Simulation summary

transition-state theory on rev-vdW-DF2//r2SCAN+rVV10 predicts that the reaction NH3(g) → NH2* + H* (dissociative adsorption) at facing atoms of two dimer rows (bare Si and bare Si) on adsorbate-free Si(001)-(2 × 1) (2.36 nm² cell) (remark: r2SCAN+rVV10 missed its lab check on barriers; the path was followed in a higher electronic state) has a log10 of the rate constant (s⁻¹) for reaction from the adsorbed state at 1000 °C of 8.9. transition-state theory on ωB97M-V//r2SCAN+rVV10 predicts that the reaction Ge2H6(g) + H* → GeH3* + GeH4(g) (exchange with a surface group; the molecule's Ge atom gives one of its own H atoms to the leaving group, and takes the surface's) at a surface Si atom on H-covered Si0.5Ge0.5(001)-2×1, strained to the lattice of Si (−2.0%) (2.36 nm² cell) (remark: not checked against measurements; a lower path may exist; one random arrangement of the alloy) has a log10 of the rate constant in s⁻¹ from the adsorbed state at 800 °C of 4.5 and a log10 of the rate constant in s⁻¹ from the adsorbed state at 1000 °C of 5.9. transition-state theory on ωB97M-V//r2SCAN+rVV10 gives the reaction O-SiH2I* + H2O + H2O → O-SiH2(OH)* + HI + H2O (co-reactant's ligand exchange; following O-H* + SiH2I2 → O-SiH2I* + HI; the grafted Si is bonded to one O of the surface) on α-cristobalite SiO2(101) with 4.9 single Si-OH groups per nm² (1.63 nm² cell) (remark: r2SCAN+rVV10 missed its lab check on barriers; a higher saddle may lie on the way; the products lie above the transition state) a log10 of the rate constant in s⁻¹ from an intermediate at 100 °C of 6.8, a log10 of the rate constant in s⁻¹ from an intermediate at 200 °C of 8.4, a log10 of the rate constant in s⁻¹ from an intermediate at 300 °C of 9.4 and a log10 of the rate constant in s⁻¹ from an intermediate at 400 °C of 10.1.